Computed values

r2SCAN+rVV10 predicts that GaN, layered hexagonal, buckling suppressed by constraint, Sc dopant on 58.3% of cation sites (stress-free, one quasi-random Sc28Ga20N48 cell) has an a-axis lattice parameter of 3.553 Å and a cell length c of 4.499 Å.

HSE06-D3(BJ)//r2SCAN+rVV10 gives the reaction N-H* + Ru(EtCp)(NC4H4) → N-Ru(NC4H4)* + EtCpH (Ru(EtCp)(NC4H4) = (ethylcyclopentadienyl)(pyrrolyl)ruthenium) on AlN(0001) with 3/4 ML NH2 and 1/4 ML NH3 on the top-layer Al atoms (1.00 nm² cell) (remark: r2SCAN+rVV10 missed its lab check on barriers; a higher saddle may lie on the way; a lower path may exist; crowded by its periodic images; the polar slab has an unscreened field) a barrier height measured from the adsorbed state of 2.77 eV and a ΔE‡ relative to the separated reactants of 1.92 eV.

optB88-vdW//rev-vdW-DF2 gives the reaction Rh(acac)3(g) + 57/4 O2(g) → Rh(s) + 9 CO2(g) + 6 CO(g) + 21/2 H2O(g) (acac: acetylacetonate) (remark: this method missed its lab check, putting depositions too far uphill) a ΔE_elec of reaction of -51.47 eV, a reaction Gibbs energy at 200 °C with all gaseous species at partial pressures of 1 bar of -58.99 eV, a reaction Gibbs energy at 300 °C with all gaseous species at partial pressures of 1 bar of -60.51 eV and a reaction Gibbs energy at 400 °C with all gaseous species at partial pressures of 1 bar of -62.01 eV.

ωB97M-V//ωB97X-D3(BJ) gives gaseous TaEtCl (name: chloro(ethyl)tantalum) (remark: a ground state's spin is unsure) a Ta 6s contribution to the orbital from which the electron is removed in vertical ionisation of 49 %, a Ta 5d contribution to the orbital from which the electron is removed in vertical ionisation of 45 % and an RMS radius of the vertically ionized orbital of 1.7 Å.

ωB97M-V//ωB97X-D3(BJ) gives gaseous MoF(OH) (name: fluoro(hydroxo)molybdenum) an E(triplet) − E(quintet) of 0.53 eV.

r2SCAN+rVV10 gives a free-standing SnO2(100) thin film (rutile, P42/mnm, 6 cation layers) (2×1 cell, with 2 NH3 taken up on each face per 30 Å² cell) (remark: not checked against measurements) an interlayer spacing between cation layers 1 and 2 (numbered from the surface, averaged over both faces) of 2.398 Å, an interlayer spacing between cation layers 2 and 3 (numbered from the surface, averaged over both faces) of 2.376 Å and an interlayer spacing between cation layers 3 and 4 (numbered from the surface, averaged over both faces) of 2.377 Å.

r2SCAN predicts that the 14 O atoms (those within 4 Å of the defect) at interstitial H (charge -1; as H on metal; nearest metals In at 1.8 Å, Zn at 2.0 Å, Zn at 2.5 Å, Ga at 3.2 Å and Zn at 3.2 Å) in a-InGaZnO4 obtained at a quenching rate of 270 K ps⁻¹ (remark: not checked against measurements; a learned potential made the glass; usually not the lowest form at this charge; includes a lasting rearrangement of the glass; without the cell's charged background, about 0.2 eV higher per unit of positive charge) has an average initial-state O 1s core-level binding energy shift relative to the same atoms in the defect-free structure of -0.25 eV.

transition-state theory on ωB97M-V//r2SCAN+rVV10 gives tricarbonyl(2,3-dimethylbutadiene)ruthenium adsorbed on a full inhibitor layer of acetic acid (bound by AcOH + OH* → C2H3O2* + H2O; 0.7 per nm²) on methylated amorphous SiO2 (a model of SiOCH), with 2.8 Si-CH3 and 1.4 OH per nm² (1.45 nm² cell) (remark: not checked against measurements; one patch of a glass that a learned potential made; the slab may have a lower form; with estimated vibrations) a log10 of the molecular desorption rate constant in s⁻¹ at 150 °C of 11.7.

r2SCAN+rVV10 predicts that the reaction Mo(NMe2)4 → C8H23MoN4* + H* (by C-H scission; Mo(NMe2)4 = tetrakis(dimethylamido)molybdenum) at a full inhibitor layer of acetylacetone (enol) (bound by Hacac → C5H7O2* + ½ H2; 2.7 per nm²) on bare W(110) (1.48 nm² cell) has a Bader partial charge on the reacting W atom in the transition-state structure of 0.17 e, a Bader partial charge on the reacting C atom in the transition-state structure of 0.45 e and a Bader partial charge on the reacting H atom in the transition-state structure of -0.27 e.

a collision-limit estimate on PBE0-D3(BJ) predicts that the gas-phase reaction Cr(CO)5(PMe3) → Cr(CO)4(PMe3) + CO (remark: not checked against measurements) has an upper limit of log10 k∞ (k∞ in s⁻¹) at 200 °C of -3.2, an upper limit of log10 k∞ (k∞ in s⁻¹) at 300 °C of 0.5 and an upper limit of log10 k∞ (k∞ in s⁻¹) at 400 °C of 3.1.

ωB97M-V//ωB97X-D3(BJ) predicts that the gas-phase dissociation ZnMeBr⁺ → ZnMe + Br⁺ (remark: not checked against measurements) has a D(0 K) of 5.64 eV.

DD-r2SCAN gives oxygen-site arsenic in monoclinic HfO2 (on the O site with 3 Hf neighbours at a mean 2.08 Å, net spin 0 μB at charge +5 and 1 μB at charge +4, in a metastable form at charge +4) (remark: it has rearranged away from the named sites; one charge is never the lowest (negative U); the host also self-traps holes; such values missed their lab check) a vertical transition energy for radiative hole capture, initial charge state +4 of 0.72 eV and a vertical hole photoionization energy of the defect in charge state +5 of 4.36 eV.

rev-vdW-DF2 gives the reaction Ru(CH3CH)Cp(CO)2* → RuCp(CO)2* + CH3CH* on Ru(0001) (remark: this method missed its lab check; the barrier may be too low, as DFT didn't follow the whole path) a transition-state energy relative to the adsorbed reactant of 0.04 eV.

transition-state theory on RPBE//r2SCAN+rVV10 gives the reaction H* + H* → H2(g) (recombinative desorption) at neighbouring atoms of two dimers in one row (Ge-H and Ge-H) on strained Ge(001)-2x1:H (−3.0% in-plane, negative for compression) (2.41 nm² cell) (remark: r2SCAN+rVV10 missed its lab check on barriers) a log₁₀ of the first-order rate constant for barrier crossing at 300 °C, in s⁻¹ of 3.1, a log₁₀ of the first-order rate constant for barrier crossing at 400 °C, in s⁻¹ of 4.8 and a log₁₀ of the first-order rate constant for barrier crossing at 500 °C, in s⁻¹ of 6.1.

DD-r2SCAN gives an oxygen interstitial next to lanthanum-site silicon in hexagonal La2O3 [P-3m1, trigonal] (in its lowest form at each charge) (remark: the pair may not be bound; not checked against measurements) a (-1/+1) transition level above the valence band of 2.02 eV, a pressure coefficient of the (+1/-1) transition level relative to the valence band maximum of -9 meV/GPa and a pressure derivative of the (+1/-1) level depth below the conduction-band minimum of 12 meV/GPa.

r2SCAN ΔSCF gives an O atom (bonded to 3 Hf at 2.11 to 2.13 Å; 2.7 Å from the defect's centre; 4.3 Å into the amorphous HfO2 from the electrode's outer plane) at H on O's site (2.1 Å into the amorphous HfO2 from the electrode's outer plane) in a stack of amorphous layers of HfO2 and SiO2 between TiN(001) contacts with 1.7 × 10¹⁴ cm⁻² of additional oxygen (remark: atoms' shifts narrowly missed their lab check; one small model of the interface) an O 1s core-level shift relative to the same atom in the defect-free structure of 0.12 eV.